Within transition-state theory on r2SCAN+rVV10, the reaction O-H* + SiH(NMe2)3 → O-SiH(NMe2)2* + HNMe2 (SiH(NMe2)3 = tris(dimethylamino)silane) at a full inhibitor layer of (dimethylamino)trimethylsilane (bound by SiMe3(NMe2) + H* → SiC3H9* + C2H7N; 2.8 per nm²), less one molecule per cell, on non-crystalline SiO₂ with 4.1 surface OH groups per square nanometer (supercell area 1.45 nm², p_gas = 10 Pa) (remark: not checked against measurements; a higher saddle may lie on the way; an unconfirmed saddle; one patch of a glass that a learned potential made; the slab has a lower form; with estimated vibrations) is found to have an activation energy of the reaction from the adsorbed state, from the local Arrhenius slope at 250 °C of 0.93 eV, a log10 of the prefactor of the reaction from the adsorbed state in s⁻¹ at 250 °C of 11.3, a log10[k(250 °C)/s⁻¹] for the adsorbed precursor state reacting of 2.3 and a log10 of the reaction probability per surface collision at 250 °C of -10.4.